Calculated properties

Y6NiSi2S14 in #143 by r2SCAN -> hole mass (in the ab plane) 3.8 m_e, hole mass (along c) 6.7 m_e
Tl2BaTcBr8 in P2/m by r2SCAN+rVV10 -> hole mass (at 6° from the normal to the ab plane) 0.70 m_e, hole mass (at 6° from a) 1.5 m_e
LiCuVO4 in Imma by r2SCAN -> hole mass (along c) 2.3 m_e, hole mass (along b) 3.2 m_e, hole mass (along a) 5.3 m_e
K3BaCu7S6 in C2/m by r2SCAN -> hole mass (along a) 0.62 m_e, hole mass (along b) 0.62 m_e, hole mass (normal to the ab plane) 8.2 m_e
LiAg2PaS4 in #10 by r2SCAN -> hole mass (at 20° from a) 0.30 m_e, hole mass (along b) 1.1 m_e, hole mass (at 20° from the normal to the ab plane) 1.1 m_e
GaCrSe3 in #62 by r2SCAN -> hole mass (along b) 1.4 m_e, hole mass (along a) 4.3 m_e, hole mass (along c) 5.2 m_e
Rb2PbPuS4 in #10 by r2SCAN+rVV10 -> hole mass (at 5° from a) 0.51 m_e, hole mass (along b) 1.2 m_e, hole mass (at 5° from the normal to the ab plane) 3.8 m_e
Pb3Bi2Se2S4 in R-3m by r2SCAN+rVV10 -> hole mass (in the ab plane) 0.25 m_e, hole mass (along c) 0.41 m_e
K2TlYO4 in #10 by r2SCAN -> hole mass (along b) 1.8 m_e, hole mass (at 18° from a) 1.9 m_e, hole mass (at 18° from the normal to the ab plane) 5.0 m_e
BaFeCl4 in #98 by r2SCAN+U+rVV10 -> hole mass (along c) 13 m_e
NaLiTlBr3 in #11 by r2SCAN+rVV10 -> hole mass (at 3° from a) 0.77 m_e, hole mass (along b) 2.7 m_e, hole mass (at 3° from the normal to the ab plane) 16 m_e
CaMnTi2O6 in #105 by r2SCAN+U -> hole mass (in the ab plane) 2.7 m_e
Ga2Al2GeO8 in #12 by r2SCAN -> hole mass (at 9° from the normal to the ab plane) 3.6 m_e, hole mass (along b) 4.8 m_e, hole mass (at 9° from a) 22 m_e
Li3Cr2TiS6 in C2/m by r2SCAN -> hole mass (at 17° from the normal to the bc plane) 0.97 m_e, hole mass (along b) 4.3 m_e, hole mass (at 17° from c) 7.0 m_e
La3Si2O8Cl in C2/c by r2SCAN -> hole mass (at 19° from the normal to the ab plane) 3.2 m_e, hole mass (along b) 4.9 m_e, hole mass (at 19° from a) 8.3 m_e
CsF2 in I4/mmm by r2SCAN -> hole mass (in the ab plane) 28 m_e, hole mass (along c) 9.5 m_e